DFT results

* a-In–Ga–Zn–O with cation ratio In:Ga:Zn = 4:2:3, O atom (bonded to 1 In and 2 Ga; 3.25 Å from the defect) at interstitial H (charge -1; as a hydroxyl; nearest metals Zn at 2.5 Å, In at 2.7 Å, In at 2.7 Å, In at 2.9 Å and Ga at 3.1 Å): r²SCAN (remark: such values missed their lab check; a learned potential made the glass; it may ionize in a larger cell; metals trap two of the electrons, and in HSE06 such forms are almost never as stable as charge +1) nuclear quadrupole coupling constant C_Q of ¹⁷O 5.45 MHz, quadrupolar asymmetry parameter ηQ 0.17
* MoO2Cl2 on bare h-La2O3(0001), coverage 0.83 per nm², intact: r²SCAN+rVV10 net atoms-in-molecules (Bader) charge on the adsorbate -0.38 e, ΔE_vac on adsorption 1.24 eV
* a-In–Ga–Zn–O with cation ratio In:Ga:Zn = 2:1:2, O atom (bonded to 2 In and 1 Zn; 1.58 Å from the defect) at interstitial H (charge +1; as a hydroxyl; nearest metals In at 2.5 Å, In at 2.7 Å, In at 2.8 Å, Zn at 2.8 Å and In at 2.9 Å): r²SCAN (remark: such values missed their lab check; a learned potential made the glass; includes a lasting rearrangement of the glass; the sign means little, as η is near 1) nuclear quadrupole coupling constant C_Q of ¹⁷O 4.61 MHz, quadrupolar asymmetry parameter ηQ 0.95
* amorphous InGaZnO4 (cooled at 270 K/ps), In atom (bonded to 4 O; to 5 O without the defect; 2.45 Å from the defect) at an O vacancy (charge +2; the missing O was bonded to 2 In and 1 Ga; nearest metals Ga at 2.1 Å, In at 2.4 Å, In at 2.8 Å, Ga at 3.5 Å and In at 3.8 Å): HSE06 on r²SCAN geometries (remark: such values missed their lab check, which had only other elements; a learned potential made the glass; includes a lasting rearrangement of the glass; the sign means little, as η is near 1) ¹¹⁵In nuclear quadrupole coupling constant (C_Q) 463 MHz
* the gas-phase dissociation C2H5 → CH3CH + H, parent molecule: ethyl radical: CCSD(T)//ωB97X-D3(BJ) (remark: not checked against measurements; a ground state's spin is unsure) BDE(0 K) 4.57 eV
* thermal atomic layer deposition of iridium on the Ir(111) surface from Ir(EtCp)(cod) followed by O2, doses: 10 Pa for 2 s then 100 Pa for 10 s, with 5 s purges, cod: 1,5-cyclooctadiene: a mean-field microkinetic model on optB88-vdW//rev-vdW-DF2 (worse than guessing on published processes) (remark: this model missed its lab check; the model has no sink for the precursor's carbon, so any that stays limits growth; no sign that the precursor is stable; near this end, the outcome rests on a by-product's vapour pressure, which is very unsure; near this end, etching may be this functional's error) T_max of the ALD window (temperature scan from 50 to 400 °C) 375 °C
* a-SiO2 (4.1 OH/nm²), reaction O-H* + Ru(dmbd)(CO)3 → O-Ru(CO)3(dmbd·H)* (Ru(dmbd)(CO)3 = tricarbonyl(2,3-dimethylbutadiene)ruthenium) at a full inhibitor layer of trimethoxy(propyl)silane (bound by Si(nPr)(OMe)3 + H* → SiC5H13O2* + CH4O; 2.8 per nm²), less one molecule per cell,, 1.45 nm² cell, gas at 10 Pa: transition-state theory on r²SCAN+rVV10 (remark: not checked against measurements; an unconfirmed saddle; one patch of a glass that a learned potential made; the slab has a lower form; with estimated vibrations) log10 of the forward prefactor in s⁻¹ at 250 °C, with the adsorbed state as the initial state 11.1, log k (base 10, k in s⁻¹) for the surface reaction from the adsorbed state at 250 °C -8.4
* OH-terminated α-Al2O3(0001) (hydroxylated, 15.3 bridging groups per nm²), 1.37 nm² cell: HSE06//r²SCAN+rVV10 valence-band maximum (VBM) of the upper half-slab on the absolute vacuum scale -6.50 eV, CBM of the slab's upper half vs. vacuum -0.63 eV
* h-BN, platinum-on-boron substitution: r²SCAN+rVV10 with HSE06 band edges (remark: such peaks were too low in GaN) PL band maximum ħω_max for radiative capture of a VBM hole in charge state -1 2.67 eV
* adsorbed SiBrCH3 on Si-terminated tetragonal MoSi2(112): rev-vdW-DF2 shortest Si_ads–Si_surf distance 2.28 Å, smallest bond length between Si of the adsorbate and Mo of the surface 2.57 Å, carbon–hydrogen bond length in the adsorbate 1.10 Å, carbon–silicon bond length in the adsorbate 1.88 Å, silicon–bromine bond length in the adsorbate 2.29 Å
* cubic InAs [F-43m], cleavage along the (110) plane, cut between atomic planes 2.16 Å apart, with In and As outermost on both sides: r²SCAN traction at a rigid opening displacement of 0.15 Å 6.05 GPa, traction at a rigid opening displacement of 0.3 Å 9.66 GPa, traction at a rigid opening displacement of 0.45 Å 11.6 GPa, traction at a rigid opening displacement of 0.6 Å 12.3 GPa, traction at a rigid opening displacement of 0.65 Å 12.2 GPa, traction at a rigid opening displacement of 0.8 Å 12.0 GPa
* polar Pca2₁ phase of HfO2 with 12.5 cat.% Ga and 12.5 cat.% Ta, stress-free, one quasi-random Hf24Ga4Ta4O64 cell, uniform polarization reversal through the tetragonal structure: r²SCAN+rVV10 (remark: not checked against measurements; the tetragonal structure is distorted) ferroelectric switching energy barrier 24.8 meV per formula unit, ΔE between final and initial polarization states, E_final − E_initial, with dopants kept on their original sites -7.2 meV per formula unit, spontaneous polarisation along c, taken as half the switched charge 44.2 μC cm⁻²
* gaseous BMe(OtBu), name: (tert-butoxo)(methyl)boron: ωB97M-V without VV10//ωB97X-D3(BJ) (remark: not checked against measurements) isotropic static electronic polarizability 13.1 Å3
* gas-phase reaction SiH2Cl2 + H2O → SiHCl2(OH) + H2: CCSD(T)//PBE0-D3(BJ) (remark: not checked against measurements; the barrier from the reactants' complex may be much higher) one-step enthalpic barrier at 298 K, measured from the isolated reactants 143.8 kJ mol⁻¹
* gaseous GeF(OH), name: fluoro(hydroxo)germanium: CCSD(T)//ωB97X-D3(BJ) (remark: not checked against measurements) ionisation energy (vertical) 11.26 eV, adiabatic ionisation potential (AIP) 10.65 eV, vertical electron affinity 0.17 eV, adiabatic electron affinity (AEA) 0.36 eV, VDE of the anion 0.56 eV
* gallium zinc oxide (amorphous, 1 Ga per 2 Zn), O atom (bonded to 1 Ga and 2 Zn; to 1 Ga and 3 Zn without the defect; 2.96 Å from the defect) at an O vacancy holding one H (charge +1; as H on metal; the missing O was bonded to 4 Zn; nearest metals Zn at 1.8 Å, Zn at 2.0 Å, Zn at 2.5 Å, Zn at 3.0 Å and Ga at 3.0 Å): r²SCAN (remark: such values missed their lab check; a learned potential made the glass) nuclear quadrupole coupling constant C_Q of ¹⁷O 4.02 MHz, quadrupolar asymmetry parameter ηQ 0.83